Calculated properties

compound; space group; system; experiment; functional; remark; CBM effective mass [m₀]
HfGeO4; P-4m2; -; -; r2SCAN+rVV10; -; 0.28
trigonal Ag2LiCl2Br; P3m1; -; -; GGA-PBE; -; 0.31
rhombohedral ordered Si1.5Ge1.5N4; R3; ε_[0001] = +4.5%, uniaxial; -; PBE+D3(BJ); -; 0.31
cinnabar-type mercury telluride; -; +1% equibiaxial strain in (0001); unstrained HgTe (zincblende): electron mass 0.03 m_e (density-of-states); GGA-PBE; -; 0.50
tetragonal strontium lead titanium oxide (SrPbTi2O6); P4/mmm; -; -; LDA; -; 0.58
monoclinic ordered Sn0.5GeSi1.5N4; Pm; -; -; GGA-PBE; -; 0.35
tetragonal beryllium zinc selenide (BeZnSe2); I-42d; -; -; TASK; -; 0.23
monoclinic zinc titanium tungsten oxide (ZnTiWO6); Cm; -; -; GGA-PBE; -; 1.51
Y2Sc2InN5; R3m; -1.5% uniaxial strain along [0001]; -; GGA-PBEsol; -; 0.34
β-NaFeO2-type magnesium silicon nitride; -; +1% equibiaxial strain in (010); -; RPBE; -; 0.35
trigonal ordered Ge0.25Si0.75; P3m1; -2.4% equibiaxial strain in (0001); -; GLLB-SC; -; 0.27
trigonal indium gallium aluminum nitride (InGaAlN3); P3m1; -; -; LDA; -; 0.14
MgZrTiO5; Amm2; +3% shear strain between [100] and [010]; -; LDA; doubtful; 2.85
tetragonal barium titanium tin oxide (BaTi2SnO6); P4/mmm; -; -; GGA-PBEsol; doubtful; 0.61
monoclinic ordered Sn0.25Ge0.5Si0.25O2; P2/m; -; -; RPBE; -; 0.26
W4S5Se3; P3m1; -2% biaxial strain in the (0001) plane; -; AM05; -; 0.55